Compound & Symmetry & Case & Theory & Remark & Result \\
\hline
formation of SiCl(CH$_2$)(CH$_3$)$_2$ and H$_2$O from SiCl(CH$_3$)$_3$ and OH via gas-phase abstraction & - & - & PBE0-D3(BJ)//ωB97X-D3(BJ) & - & Δ$_r$H(298 K) -64.7 kJ mol⁻¹ \\
MgZn7Se8 & F-43m & interstitial Si, an ordered alloy & r2SCAN & the spin is unsure; a lower state may be missing; the guest may have taken a host atom's site & no. of unpaired e⁻ (charge +4) 0.0 \\